First-principles data

crystal  space group  case  functional  remark  result
amorphous Ga-Zn oxide (Ga:Zn = 2:1)  -  Zn atom (bonded to 4 O; 2.93 Å from the defect) at an O vacancy holding one H (charge +1; as H on metal; the missing O was bonded to 3 Ga; nearest metals Ga at 1.7 Å, Ga at 2.1 Å, Ga at 3.0 Å, Ga at 3.0 Å and Zn at 3.1 Å)  HSE06 on r2SCAN geometries  such values missed their lab check; a learned potential made the glass  ⁶⁷Zn quadrupole coupling constant (C_Q) -34.2 MHz
hydroxylated w-ZnO(10-10), 3.0 OH_t + 3.0 OH_b + 3.0 H2O per nm²  -  Si atom (in C4H12NSi; bonded to 2 H and N, and to O of the surface) of the adsorbed product of the step O-H* + SiH2(NEt2)2 → O-SiH2(NEt2)* + HNEt2, adsorbate coverage of 0.75 per nm²  PBEsol ΔSCF on r2SCAN+rVV10 geometries  not checked against measurements; the product may have lower forms  Si 2p3/2 core-level binding-energy shift relative to Si bonded to 2 H and 2 N in gaseous SiH2(NEt2)2 -0.75 eV
Ge(100)-(2×1):H with one H bonded to each Ge of every dimer  -  band of the wag of CH2 bonded to C and N (mixed with the umbrella of CH3 bonded to C; one mode per cell) at the reacting site after the step Ge-H* + Hf(NEtMe)4 → Ge-NEtMe* + HfH(NEtMe)3, in-plane cell area of 1.3 nm²  r2SCAN+rVV10  not checked against measurements; the product may have lower forms  surface-normal component of the infrared intensity per cell 1.4 km/mol
amorphous indium gallium zinc oxide with an atomic ratio of In:Ga:Zn = 3:1:1  -  nearest metal to an H on metal at an O vacancy holding one H (charge +1)  HSE06 on r2SCAN geometries  such values missed their lab check; a learned potential made the glass  average absolute value of e²qQ/h (C_Q) for ⁶⁷Zn at 6 such sites occupied by zinc 19.3 MHz; ⁶⁷Zn C_Q magnitude (min of 6 Zn sites) 8.9 MHz; 6-site maximum of the magnitude of C_Q = eQV_zz/h for Zn-67 where the atom in question is Zn 31.7 MHz; standard deviation (1σ) of the magnitude of the ⁶⁷Zn quadrupolar coupling constant C_Q over 6 Zn sites 8.1 MHz
HfO2(-111) (monoclinic, clean surface)  -  N atom (bonded to 2 N, and to Hf of the surface) of intact adsorbed benzotriazole, adsorbate coverage of 0.76 per nm²  r2SCAN ΔSCF on r2SCAN+rVV10 geometries  not checked against measurements; at best metastable, as a reacted form is lower; less sure, as electrons probably drifted into a level that the hole pulls down  core-level N 1s binding-energy shift (relative to N bonded to 2 N in gaseous benzotriazole) 0.90 eV; final-state (screening) part of the N 1s shift (relative to N bonded to 2 N in gaseous benzotriazole) -1.48 eV
Hf(NH3)Br4(ad) → Hf(HBr)(NH2)Br3(ad) on HfN(100) (Hf/N-terminated)  -  -  optB88-vdW//rev-vdW-DF2  this method puts whole depositions too far uphill  reaction energy for separately adsorbed reactants and products 1.51 eV
an O vacancy holding two H in amorphous InGaZnO4 of low density (4.75 g/cm³)  -  mean over sites  HSE06 (relaxed in HSE06)  a learned potential made the glass; not checked against measurements  minimum one-step diffusion barrier for H hopping between metal neighbors in the 0 charge state 0.79 eV
cleavage of RuCl2* into RuCl* and Cl* on CsCl-structured RuSi(110) with Ru/Si termination and 14.4 preadsorbed Si per nm²  -  in-plane cell area 0.97 nm²  harmonic transition-state theory on r2SCAN+rVV10//rev-vdW-DF2  the same calculation in rev-vdW-DF2 missed its lab check on clean surfaces' barriers; the surface itself rearranges; an adsorbed state may be short-lived; the saddle has no imaginary mode on a rigid slab; a lower path, on which other bonds change too, may exist  log10(kf/s⁻¹) at 200 °C 6.3; log10(kf/s⁻¹) at 300 °C 7.4; log10(kf/s⁻¹) at 400 °C 8.1
sandwich of non-crystalline SiO2 between molybdenum (110) slabs enriched in oxygen by 1.8 atoms per nm²  -  La on Mo's site (1.6 Å into the amorphous SiO2 from the electrode's outer plane; nearest its centre are La at 0.0 Å, O at 2.2 Å and O at 2.5 Å) in a stack  PBEsol on r2SCAN geometries  atoms' shifts narrowly missed their lab check; one small model of the interface; the stack has a lower, rebuilt form; includes a wider rearrangement of the stack; atoms move off their sites  initial-state contribution to the defect-induced Mo 3d binding-energy shift of an atom 3.1 Å from the defect's center -0.40 eV; initial-state contribution to the defect-induced Si 2p binding-energy shift of an atom 3.2 Å from the defect's center 0.44 eV; initial-state contribution to the defect-induced O 1s binding-energy shift of an atom 3.3 Å from the defect's center 0.48 eV; initial-state contribution to the defect-induced Mo 3d binding-energy shift of an atom 3.4 Å from the defect's center -0.26 eV; initial-state contribution to the defect-induced Mo 3d binding-energy shift of an atom 3.5 Å from the defect's center -0.07 eV; initial-state contribution to the defect-induced Si 2p binding-energy shift of an atom 3.5 Å from the defect's center 0.22 eV
gas-phase abstraction Al(CH3CH(CH3)O)(CH3)2 + O -> Al(CH3C(CH3)O)(CH3)2 + OH  -  -  PBE0-D3(BJ)//ωB97X-D3(BJ)  the same calculation in ωB97M-V missed its lab check on activation energies; the saddle lies below the separated products  activation enthalpy ΔH‡ at 298 K for the triplet pathway from isolated reactants -145.7 kJ/mol
Co  Fm-3m  Mn-N pair (Mn on Co's site and interstitial N), 108-site supercell, 3.96 Å apart, sharing 1 host neighbour, N beside 6 Co  DFT (r2SCAN)  not checked against measurements; r2SCAN overstates cobalt's moment  Eb (positive if bound) -0.006 eV
reaction MoO2(acac)2(g) + 1/2 CH3OH(g) → Mo(s) + 13/2 CO(g) + 4 CH4(g)  -  acac: acetylacetonate  optB88-vdW//rev-vdW-DF2  this method missed its lab check, putting depositions too far uphill  electronic contribution to the reaction energy 6.90 eV; reaction Gibbs energy at 200 °C with all gaseous species at partial pressures of 1 bar -0.29 eV; reaction Gibbs energy at 300 °C with all gaseous species at partial pressures of 1 bar -1.63 eV; reaction Gibbs energy at 400 °C with all gaseous species at partial pressures of 1 bar -2.96 eV
gaseous Sb(OH)3  -  name: trihydroxoantimony  binary-encounter-Bethe (BEB) theory on G0W0 levels//ωB97X-D3(BJ)  this method missed its lab check  maximum of the total ionization cross section σ_ion(E) for electron collisions 10.1 Å²
pristine amorphous Al2O3 surface  -  ligand transfer O* + TiF4 → O-TiF3* + F*, which hands F to a top Al atom (originally bonded to 3 O), surface area of 1.11 nm² per cell  transition-state theory on RPBE//r2SCAN+rVV10  not checked against measurements; a higher saddle may lie on the way; one patch of a glass that a learned potential made  log10(k/s⁻¹) from the adsorbed state at 150 °C 4.2; log10(k/s⁻¹) from the adsorbed state at 250 °C 5.8; log10(k/s⁻¹) from the adsorbed state at 350 °C 6.9
SiF4* → SiF3* + F* on Ir(100)  -  -  harmonic transition-state theory on r2SCAN+rVV10//rev-vdW-DF2  the same calculation in rev-vdW-DF2 missed its lab check on barriers  log10(kf/s⁻¹) at 200 °C 4.0; log10(kf/s⁻¹) at 300 °C 5.3; log10(kf/s⁻¹) at 400 °C 6.3; log10 of the reverse rate constant in s⁻¹ at 300 °C, per site at unit coverages 5.6; log10 of the reactive sticking coefficient at 300 °C -7.0
dissociation of adsorbed NH3 into NH2* and H* on Ru(0001) bearing 1.3 1,5-cyclooctadiene per nm²  -  1.59 nm² cell, cod: 1,5-cyclooctadiene  rev-vdW-DF2  this method missed its lab check on clean surfaces' barriers; the clean surface's cell may differ in width  transition-state energy relative to that on the clean surface, both referenced to the gas phase 0.21 eV
ZrO2 (polar orthorhombic Pca2₁) doped with Lu on 6.25% of the cation sublattice and charge-balanced by vacancies on 1.56% of O sites  -  Zr30Lu2O63 SQS supercell, one configuration, matched to the polar phase's (111) plane at 0% biaxial strain, own lowest-energy orientation  HSE06 on r2SCAN+rVV10 geometries  not checked against measurements  ΔE vs. polar Pca21 film 0.0 meV per formula unit
gas-phase oxygen transfer Cu(hfac) + N2O → CuO(hfac) + N2  -  hfac: hexafluoroacetylacetonate  r2SCAN-D4//ωB97X-D3(BJ)  the same calculation in ωB97M-V missed its lab check on activation energies; spin-contaminated; part of the path wasn't followed, so the barrier may be higher; a far lower saddle may exist  enthalpy of the singlet transition state relative to the separated reactants at 298 K 32.2 kJ/mol
otherwise uncovered (10-10) surface of InN  -  reaction Ga(C2H5)3(g) + NH2* → NH(Ga(C2H5)2)* + C2H6(g) (exchange with a surface group; the two bonds swap partners) at a surface In atom, H bonded to a neighbouring N, A = 1.61 nm² per cell  transition-state theory on rev-vdW-DF2//r2SCAN+rVV10  not checked against measurements; a higher saddle may lie on the way; other bonds change too; the surface rearranged as it relaxed  log10 of the rate coefficient in s⁻¹ for the barrier crossing out of an intermediate at 400 °C -5.2; log10 of the rate coefficient in s⁻¹ for the barrier crossing out of an intermediate at 550 °C -1.8; log10 of the rate coefficient in s⁻¹ for the barrier crossing out of an intermediate at 700 °C 0.5
rutile (titanium(IV) oxide)  -  O-site P  DD-RSH-CAM  this charge state isn't settled  P displacement from the ideal lattice site, charge state +7 1.68 Å
ordered Hf0.5Zr0.5O2  No. 7  Y–Ta complex (Y_Hf–Ta_Hf), polar orthorhombic phase, Hf and Zr in alternate (001) planes, charge +1, spin 1/2, about C1 symmetry, nucleus: O with 1 Hf at 2.03 Å, 1 Zr at 2.14 Å, 1 O at 2.33 Å and 1 Y at 2.42 Å, 2.33 Å from the atom with the most spin  DD-PBE0 on HSE06 geometries  a lower, rearranged state exists  ¹⁷O hyperfine coupling (Axx + Ayy + Azz)/3 -39.4 MHz; A_dip(¹⁷O) (A∥ = A_iso + 2A_dip) -61.0 MHz; ¹⁷O quadrupole coupling constant -6.26 MHz; spin density integrated over the atom's Voronoi cell 0.381 electrons
Zn(C2H5)2 adsorbate on the bare Nb(110) surface  -  coverage 0.81 per nm², reacted: split into ZnC2H5 (on Nb) and C2H5 (on Nb), 1 Zn-C bond opened  vdW-DF2  the same calculation in r2SCAN+rVV10 missed its lab check; other products may be lower  reactive adsorption energy from the gas (negative if exothermic) -1.69 eV
beta-gallium sesquioxide  -  vacancy–N complex (Vac_Ga–N_O), mean bond lengths 1.84 Å to the 4 O neighbours of the Ga site and 1.87 Å to the 3 Ga neighbours of the O site, net magnetization 2 μB at charge 0 and 1 μB at charge -1  DFT (r2SCAN)  one charge is never the lowest (negative U); the host also self-traps holes; such values missed their lab check  PL FWHM (0 K, hole capture, initial charge -1) 0.47 eV
amorphous indium gallium zinc oxide with an atomic ratio of In:Ga:Zn = 2:1:2  -  O atom (neighbours Ga at 1.79 Å (which has 3 O), Zn at 1.91 Å (4 O), In at 2.15 Å (5 O); 2.91 Å from the defect) at an O vacancy with one H 3.8 Å away (charge 0; as H on metal; the missing O was bonded to 2 In and 1 Zn; the metals nearest to the vacant site are Zn at 1.6 Å, Ga at 1.8 Å, Zn at 2.2 Å, Zn at 3.1 Å and In at 3.1 Å)  HSE06 on r2SCAN geometries  not checked against measurements; a learned potential made the glass; this form is never the stable one in HSE06  A_iso(¹⁷O) -42.7 MHz; smallest-magnitude principal value of the ¹⁷O hyperfine tensor -30.0 MHz; ¹⁷O hyperfine principal value (intermediate in magnitude) -30.1 MHz; ¹⁷O hyperfine tensor eigenvalue of greatest magnitude -68.1 MHz